Simulation summary

| formula | symmetry | system | method | result |
|---|---|---|---|---|
| SnS | P63mc | - | rev-vdW-DF2 | lowest optical phonon at the zone centre (negative if imaginary) 39.17 cm⁻¹ |
| GeBi2Te4 | - | sheet | DFT (LDA) | lowest optical phonon at the zone centre (negative if imaginary) 32.11 cm⁻¹ |
| LiNO3 | R-3c | - | DFT (PBE) | lowest optical phonon at the zone centre (negative if imaginary) 132.2 cm⁻¹ |
| ScGaAlInO6 | R3 | +1.5% uniaxial strain along [0001] | DFT (LDA) | lowest optical phonon at the zone centre (negative if imaginary) 152.5 cm⁻¹ |
| ordered WSe0.25S1.75 | R3m | (0001) in-plane biaxial strain of +1%, no out-of-plane cell relaxation | PBE+D3(BJ) | lowest optical phonon at the zone centre (negative if imaginary) 122.9 cm⁻¹; mean electronic relative permittivity 12.03 |
| monoclinic InSe | - | (010) in-plane biaxial strain of +2.25%, no out-of-plane cell relaxation | PBE+D3(BJ) | lowest optical phonon at the zone centre (negative if imaginary) 51.85 cm⁻¹ |
| RbNaPb2I6 | P4/mmm | - | DFT (LDA) | lowest optical phonon at the zone centre (negative if imaginary) -79.81 cm⁻¹ |
| V5NbC3N3 | P3m1 | - | GFN1-xTB (tight binding) | lowest optical phonon at the zone centre (negative if imaginary) 71.60 cm⁻¹ |
| MoTe2 | - | two-dimensional crystal | DFT (PBEsol) | lowest optical phonon at the zone centre (negative if imaginary) 117.8 cm⁻¹ |
| Ga2AlAs2Sb | P3m1 | uniaxial strain ε = +1.5% along [11-20] | DFT (PBEsol) | lowest optical phonon at the zone centre (negative if imaginary) 45.32 cm⁻¹ |
| LiIn2Sn | Fm-3m | - | rev-vdW-DF2 | lowest optical phonon at the zone centre (negative if imaginary) 77.05 cm⁻¹ |
| PtS2 | P-3m1 | uniaxial strain ε = +2% along [1-100] | optB88-vdW | lowest optical phonon at the zone centre (negative if imaginary) 282.6 cm⁻¹ |
| ordered Ta0.5Nb0.5W | P2/m | - | SevenNet-0 (machine-learned potential) | lowest optical phonon at the zone centre (negative if imaginary) 57.72 cm⁻¹ |
| Ti2MoNi | Fm-3m | - | DFT (PBEsol) | lowest optical phonon at the zone centre (negative if imaginary) 208.4 cm⁻¹ |
| InGa5As6 | P3m1 | uniaxial strain ε = -2% along [0001] | DFT (PBEsol) | lowest optical phonon at the zone centre (negative if imaginary) 32.38 cm⁻¹ |
| HfNiGe | F-43m | - | PET-OMat-S (machine-learned potential) | lowest optical phonon at the zone centre (negative if imaginary) 191.3 cm⁻¹ |